the reaction CC(O)CHC(O)O* → OC(O)CHCO* + C* on Pt(111) by r2SCAN+rVV10//rev-vdW-DF2 (remark: not checked against measurements) -> ΔE$_{rxn}$ (species adsorbed separately) -0.46 eV
Ni/Si-terminated NiSi(010) with F at the transition state for inward diffusion, axes b < a < c, the most weakly bound atom of an adsorbed layer of 10.4 F atoms/nm² (6 per cell), with the others left on the surface, between its most stable site up to 2.15 Å deep and that 2.15 to 4.3 Å deep by rev-vdW-DF2 (remark: a whole plane shifted sideways, so it may depend on the slab's size; the saddle leads to a state with a displaced host atom) -> closest fluorine–nickel contact distance 2.13 Å
amorphous In-Zn oxide (In:Zn = 1:5), O atom (bonded to 4 Zn; 2.92 Å from the defect) at an O vacancy holding one H (charge -1; as H on metal; the missing O was bonded to 4 Zn; nearest metals Zn at 1.7 Å, Zn at 1.8 Å, Zn at 1.9 Å, Zn at 2.1 Å and Zn at 3.2 Å) by DFT (r2SCAN) (remark: such values missed their lab check; a learned potential made the glass; it may ionize in a larger cell; metals trap two of the electrons, and in HSE06 such forms are almost never as stable as charge +1) -> C_Q(¹⁷O) -1.40 MHz, EFG tensor asymmetry 0.79
amorphous InGaZnO$_4$ with 6.9 OH/nm², band of the In-O stretch of OH bonded to Al and In (mixed with the skeletal bend at Al bonded to two C and two O; one mode per cell) at the reacting site after the step O-H* + AlMe3 → O-AlMe2* + CH4, cell area 1.2 nm² by r2SCAN+rVV10 (remark: one small patch, and a learned potential made the glass; the product may have lower forms) -> mean length of the bonds involved in the stretch 2.182 Å, longitudinal Cartesian force constant between the bonded atoms 5.8 eV/Å², portion of the band attributable to the stated motion 50 %
zinc-blende silicon carbide, Al–B complex ($\mathrm{Al_{Si}}$–$\mathrm{B_{Si}}$), 3C polytype, charge -1, spin 1/2, about Cs symmetry, nucleus: C with 4 Si at 1.88 to 1.89 Å, 2.97 Å from the atom with the most spin, mean of 2 alike by r2SCAN on HSE06 geometries -> spin density integrated over the atom's Voronoi cell 0.039 electrons
cubic ordered ZnSe$_{0.25}$S$_{0.75}$ (No. 215), Pb at the Zn position ($\mathrm{Pb_{Zn}}$), alloy with an ordered atomic arrangement by hybrid DFT (HSE06) -> nearest-neighbor Pb-S distance (charge state +2) 2.50 Å, displacement of Pb from the lattice site in charge state +2 0.06 Å, nearest-neighbor Pb-S distance (charge state +1) 2.64 Å, displacement of Pb from the lattice site in charge state +1 0.02 Å, nearest-neighbor Pb-S distance (charge state 0) 2.73 Å, displacement of Pb from the lattice site in charge state 0 0.29 Å
2H-molybdenum disulfide (No. 194), N–W complex ($\mathrm{N_{S}}$–$\mathrm{W_{Mo}}$), 2H polytype, at the measured lattice, charge -1, atom: W with 1 N at 2.01 Å and 5 S at 2.41 to 2.42 Å, part of the defect by HSE06 ΔSCF on r2SCAN geometries (remark: such values missed their lab check, which had only other elements) -> W 4f BE shift referenced to the tungsten-on-molybdenum defect with charge 0 -0.40 eV
substitutional N on an O site near the amorphous SiO$_2$/amorphous InGaZnO$_4$ interface, z = 6.5 Å into a-InGaZnO$_4$ (z = 0 at interface 1), bonding neighbors: 1 Ga, 1 In, 1 Zn by HISS (remark: one site in one model; a metastable level in HSE06; the glass itself may hold the carrier; includes a wider rearrangement of the stack; its depth differs with its charge; the same calculation in HSE06 missed its lab check) -> thermodynamic charge-state transition energy (+2/+1) measured from the valence band top of amorphous InGaZnO$_4$ 3.09 eV